Q: What does PET-OMAD-S (machine-learned potential) give for Al₂InNAs₂ (space group Immm, No. 71) (remark: without LO-TO splitting)?
A: The maximum zone-center phonon frequency (no LO-TO splitting) is 363 cm^-1.

Task: estimate the r2SCAN meta-GGA result for Ir₂BaAs₂ (space group I4/mmm, No. 139).
Answer: atomic volume 21.5 Å³ per atom